We ran r²SCAN on a substitutional Zn impurity at the B site (site 1 of 4) in trigonal As3 B2 Ga1 (P3m1, no. 156) (1 in every 16 substituted) and found that its lattice parameter a is 3.599 angstrom, its c-axis length is 18.01 angstrom, its mean dopant-site bond length (CN = 4) is 2.325 angstrom and its relative variation of the volume per atom is 1.689 %.